Simulation summary

* Np₂TaRh₉ (space group P3̄m1, trigonal): HISS (remark: doubtful: the cell isn't fully relaxed) net magnetization 0.54 μ_B/atom